Computed values

Calculations on ordered W0.5Mo0.5STe [No. 187] with rev-vdW-DF2 yield a cell volume per atom of 21.4 A^3/atom.